First-principles data

When triclinic YbSbO4 (P-1, #2) is calculated with DFT (r2SCAN), the ΔEf is -2.4 eV/atom.